With PET-OMAD-S (machine-learned potential), we obtain for Zn2PSb2As in Cc an E_form of 0.03 eV/atom. With HSE06, we obtain for CaCuAl in Pnma, No. 62 (remark: doubtful: it includes the strain energy of another functional's geometry) an E_form of -0.27 eV/atom. Calculations on MnPdS₂ in R3̄m, No. 166 with MACE-MPA-0 (machine-learned potential) yield an E_form of -0.48 eV/atom. With r2SCAN, we obtain for Y₃Pd₃Zn₂Cd in Amm2, No. 38 an E_form of -0.76 eV/atom. Calculations on Hf₅Mn₄Fe in P4/mmm, No. 123 with PBEsol yield an E_form of -0.18 eV/atom. With optB86b-vdW, we obtain for CrPt2Ni in P4/mmm (remark: doubtful: it includes the strain energy of another functional's geometry) an E_form of -0.19 eV/atom. Calculations on NbW₂S₃Te₃ in Cm, No. 8 with rVV10 yield an E_form of -0.52 eV/atom. Calculations on Nb₂Mo₃ in P4/mmm, No. 123 with PBEsol yield an E_form of -0.11 eV/atom.